## tetragonal (P42/nmc) ZrO2 with Ti on 6.25% of the cation sites, clamped to the polar phase's (001) plane at -3% biaxial strain, in its own lowest orientation, one quasi-random Zr30Ti2O64 cell
r2SCAN+rVV10 results
Z*(Ti), mean: 5.19 e
Z*(Zr), mean: 5.46 e
Z*(O), mean: -2.72 e

## polar Pca2₁ phase of Hf$_{0.5}$Zr$_{0.5}$O$_2$ with 6.25 cat.% Ti, (111) film at +3% biaxial strain, one quasi-random Hf15Zr15Ti2O64 cell
r2SCAN+rVV10 results
Z*(Ti), mean: 5.32 e
Z*(Hf), mean: 5.29 e
Z*(Zr), mean: 5.34 e
Z*(O), mean: -2.66 e

## titanium-doped tetragonal-phase HfO$_2$ (P42/nmc), doping level 6.25% of cation sites, clamped to the polar phase's (001) plane at -2% biaxial strain, in its own lowest orientation, one quasi-random Hf30Ti2O64 cell
r2SCAN+rVV10 results
remark: the tetragonal cell is distorted, and is tetragonal only on average
Z*(Ti), mean: 5.15 e
Z*(Hf), mean: 5.23 e
Z*(O), mean: -2.61 e

## tetragonal (P42/nmc) HfO2 with Ti on 3.12% of the cation sites, stress-free, one quasi-random Hf31TiO64 cell
r2SCAN+rVV10 results
Z*(Ti), mean: 4.94 e
Z*(Hf), mean: 5.29 e
Z*(O), mean: -2.64 e

## P21/c HfO$_2$ with 12.5% of the cations replaced by Ti, clamped to the polar phase's (111) plane at -2% biaxial strain, in its own lowest orientation, one quasi-random Hf28Ti4O64 cell
r2SCAN+rVV10 results
remark: the monoclinic phase is strongly distorted
Z*(Ti), mean: 5.29 e
Z*(Hf), mean: 5.22 e
Z*(O), mean: -2.61 e

## P21/c ZrO$_2$ with 9.38% of the cations replaced by Ti, stress-free, one quasi-random Zr29Ti3O64 cell
r2SCAN+rVV10 results
Z*(Ti), mean: 5.16 e
Z*(Zr), mean: 5.33 e
Z*(O), mean: -2.66 e

## P21/c ZrO$_2$ with 12.5% of the cations replaced by Ti, clamped to the polar phase's (111) plane at -2% biaxial strain, in its own lowest orientation, one quasi-random Zr28Ti4O64 cell
r2SCAN+rVV10 results
remark: the monoclinic phase is strongly distorted
Z*(Ti), mean: 5.39 e
Z*(Zr), mean: 5.37 e
Z*(O), mean: -2.69 e